Q: What does DFT-LDA give for CdSbP (space group No. 5) (+1.5% uniaxial deformation along [100]) (remark: doubtful: the gap is so narrow that the bands may be crossed or inverted)?
A: The calculated band gap is 0.06 eV.

Q: What does hybrid DFT (HSE06) give for A15 V3Sb?
A: The energy of formation is -0.37 eV/atom.